Task: estimate the HISS result for a thin (10-10)-oriented layer of B6 Nb2 Y1 (~14 Å slab cut parallel to {11-20} of the hexagonal parent structure, with Cr occupying the outermost Nb sites).
Answer: magnetization M 0.22 Bohr magnetons per atom

Task: estimate the r2SCAN+rVV10 result for a 2D form of cobalt(III) chloride (CoCl3) (P-31m, No. 162) (3 monolayers).
Answer: cleavage energy E_cl 0.23 J m⁻²